Computed values

[optB88-vdW] Si5C3Ge2 in P3m1: electronic DOS in a window of about ±0.2 eV centered on the Fermi energy = 0.217 states/eV per atom
[PBEsol] Hg3Sb in Pmmm: electronic DOS in a window of about ±0.2 eV centered on the Fermi energy = 0.382 states/eV per atom, mean magnitude of the group velocity on the Fermi surface = 10.87 10⁵ m/s
[revTPSS] Fe2LaSrO6 in R32: electronic DOS in a window of about ±0.2 eV centered on the Fermi energy = 0.336 states/eV per atom, spin polarization near the Fermi level = -49.36 %, largest on-site spin moment = 2.782 μB
[PBE] ordered SnS0.5Te0.5 in Pm, with the lattice vectors of Ge2STe: electronic DOS in a window of about ±0.2 eV centered on the Fermi energy = 0.140 states/eV per atom
[rev-vdW-DF2] TaWS4 in P-6m2, -1.5% biaxial strain in the (0001) plane: electronic DOS in a window of about ±0.2 eV centered on the Fermi energy = 0.402 states/eV per atom, strain energy per atom = 7.654 meV atom⁻¹, direction-averaged in-plane stress σ_ip (positive for tension) = -4.318 GPa
[PBE+SOC] rock-salt HfC in Fm-3m, +0.5% uniaxial strain along [001]: electronic DOS in a window of about ±0.2 eV centered on the Fermi energy = 0.137 states/eV per atom, strain energy per atom = 0.438 meV atom⁻¹, uniaxial stress (+ tensile, − compressive) = 2.288 GPa
[GFN1-xTB (tight binding)] ZrWSSe3 in P3m1 (remark: doubtful: it relaxed to a cell whose proportions differ from the given one's by over 8%): electronic DOS in a window of about ±0.2 eV centered on the Fermi energy = 0.260 states/eV per atom, G_VRH = 21.75 GPa, Young's modulus E in the Hill approximation = 57.30 GPa, second-order elastic constant C11 = 133.8 GPa, second-order elastic constant C12 = 47.30 GPa, second-order elastic constant C13 = 16.14 GPa
[LDA] Ni4PdCo5 in P3m1: electronic DOS in a window of about ±0.2 eV centered on the Fermi energy = 1.030 states/eV per atom, spin polarization near the Fermi level = -68.00 %, largest on-site spin moment = 1.790 μB
[r2SCAN] PtPd3Si4 in Pm, +1.2% biaxial strain in the (010) plane: electronic DOS in a window of about ±0.2 eV centered on the Fermi energy = 0.249 states/eV per atom, strain energy per atom = 2.886 meV atom⁻¹, direction-averaged in-plane stress σ_ip (positive for tension) = 2.417 GPa
[LDA] SnZrTe4 in P2/m, uniaxially strained by +3% along [001]: electronic DOS in a window of about ±0.2 eV centered on the Fermi energy = 0.491 states/eV per atom
[PBE] cubic perovskite BaRuO3 in Pm-3m (remark: doubtful): electronic DOS in a window of about ±0.2 eV centered on the Fermi energy = 0.542 states/eV per atom, largest on-site spin moment = 1.078 μB
[PBE+D3] Al4N3P in P3m1: electronic DOS in a window of about ±0.2 eV centered on the Fermi energy = 0.053 states/eV per atom
[PBE] ZrTaW2N4 in R-3m: electronic DOS in a window of about ±0.2 eV centered on the Fermi energy = 0.480 states/eV per atom
[PBEsol] CaCeRu2O6 in R32, at 2 GPa: electronic DOS in a window of about ±0.2 eV centered on the Fermi energy = 0.613 states/eV per atom, spin polarization near the Fermi level = -50.00 %, largest on-site spin moment = 0.735 μB
[TPSS] WMo in Cmmm, +1.6% uniaxial strain along [001], other dimensions held: electronic DOS in a window of about ±0.2 eV centered on the Fermi energy = 0.543 states/eV per atom, mean magnitude of the group velocity on the Fermi surface = 7.585 10⁵ m/s
[rev-vdW-DF2] SnSi3C2Ge2 in Pm, at 10 gigapascals: electronic DOS in a window of about ±0.2 eV centered on the Fermi energy = 0.225 states/eV per atom
[r2SCAN] NbTiGe2 in R-3m: electronic DOS in a window of about ±0.2 eV centered on the Fermi energy = 0.604 states/eV per atom, mean magnitude of the group velocity on the Fermi surface = 3.632 10⁵ m/s
[AM05] TaAg3 in Pm-3m, +3% uniaxial strain along [111], other dimensions held: electronic DOS in a window of about ±0.2 eV centered on the Fermi energy = 1.835 states/eV per atom, uniaxial stress (+ tensile, − compressive) = 6.106 GPa
[PBEsol] NbVO4 in Cmmm: electronic DOS in a window of about ±0.2 eV centered on the Fermi energy = 0.564 states/eV per atom, spin polarization near the Fermi level = 82.54 %, largest on-site spin moment = 1.482 μB
[PBE] WTa3C4 in C2/m: electronic DOS in a window of about ±0.2 eV centered on the Fermi energy = 0.327 states/eV per atom
[LDA] Ge2InGaTe5 in P3m1: electronic DOS in a window of about ±0.2 eV centered on the Fermi energy = 0.368 states/eV per atom
[r2SCAN] Si5CGe4 in R3m: electronic DOS in a window of about ±0.2 eV centered on the Fermi energy = 0.044 states/eV per atom
[PBE] GaInNAs in Pmm2: electronic DOS in a window of about ±0.2 eV centered on the Fermi energy = 0.243 states/eV per atom, mean magnitude of the group velocity on the Fermi surface = 5.123 10⁵ m/s
[PBEsol] W4Ta in Fmmm: electronic DOS in a window of about ±0.2 eV centered on the Fermi energy = 0.393 states/eV per atom, intraband plasma frequency ω_p (isotropic average) = 6.861 eV, ⟨ρλ⟩ (orientational average) = 9.384 10⁻¹⁶ Ω m²